Formula; Space group; Theory; Remark; Enthalpy of mixing ΔH_mix from the P3̄m1 end members Ba₃P₂O₂Se₆ and Ba₃As₂O₂Se₆ [meV/atom]
Ba3AsPO2Se6; P3m1; LDA; doubtful: it includes the strain energy of another functional's geometry; 1.758